Simulation summary

When a N-on-C substitution in Ti<sub>2</sub>GaC (R3m, #160) (1 in 7) is calculated with PBEsol, the substitution energy is -2.22 eV.
When neutral antisite S on the Se sublattice (site 5 of 5) in ordered Ga<sub>0.875</sub>Al<sub>0.125</sub>Se<sub>0.625</sub>S<sub>0.375</sub> (P3m1, #156) (48-atom cell, from the pure elements) is calculated with PET-OMat-S+D3(BJ) (machine-learned potential), the defect formation energy is -0.36 eV.
We ran r²SCAN+D3(BJ) on a Li-on-Zn substitution (site 4 of 6) in Zn<sub>6</sub>S<sub>3</sub>Se<sub>2</sub>Te (P3m1, #156) (1 in 18) (remark: doubtful) and found that its net spin moment of the cell is 0.287 μB and its largest spin moment on one atom is 0.056 μB.
We ran LAK on an Al-on-Zn substitution in Mg<sub>2</sub>ZnO<sub>3</sub> (P-3m1, #164) (1 in 4) (remark: doubtful: it includes the strain energy of another functional's geometry) and found that its substitution energy is 0.13 eV.
We ran r²SCAN+D3(BJ) on a Sb-on-Se substitution (site 5 of 7) in ordered W<sub>0.75</sub>Mo<sub>0.25</sub>Se<sub>1.75</sub>Te<sub>0.25</sub> (Pm, #6) (1 in 28) and found that its substitution energy is 2.27 eV.
We ran HSE06 on Ti<sub>6</sub>PtNiSi<sub>8</sub> (Pm, #6) and found that its density of states within about 0.4 eV of the Fermi level is 0.427 states/eV per atom.
We ran r²SCAN+D4 on Lu<sub>4</sub>S<sub>5</sub>O<sub>3</sub> (Cm, #8) and found that its static permittivity is 13.7.
When the BaAu<sub>5</sub> (10-10) surface (P6/mmm, #191) (8.0 Å film) is calculated with r2SCAN, the mean distance to the nearest neighbour is 2.844 Å, the distance between the film's outermost nuclei is 6.586 Å and the shortest distance between two atoms is 2.658 Å.